Calculated properties

Formula & System & Functional & Remark & Length of the new Si-S bond in the product [Å] \\
\hline
a-Si$_{2}$N$_{2}$O (NH$_{2}$: 1.7 nm⁻², OH: 3.4 nm⁻², NH: 3.4 nm⁻²) & reaction NH2* + BuSH → SBu* + NH3 (BuSH = butanethiol), A = 1.18 nm² per cell & r²SCAN+rVV10 & its edge-sharing tetrahedra may be unusually reactive; one patch of a glass that a learned potential made; the slab has a lower form & 2.10 \\